Calculations on a nanosheet of WTaS4 with SevenNet-l3i5 (machine-learned potential) (remark: doubtful: the cell and its end members may not have kept one structure) yield an energy of mixing from TaS2 and WS2 as such sheets of 16.30 meV/atom.